According to r²SCAN, the (110) surface of zinc-blende CdSe (F-43m) (8.8 Å film) has a mean nearest-neighbour distance of 2.601 Å, a height difference between the highest and lowest nuclei in the film of 6.911 Å and a separation of the closest pair of atoms of 2.592 Å. According to PBE, Cd₃S₂Se(112̄0) surface (P3m1, no. 156) (8.5-Å-thick slab) has a mean nearest-neighbour distance of 2.533 Å, a height difference between the highest and lowest nuclei in the film of 7.079 Å and a separation of the closest pair of atoms of 2.492 Å.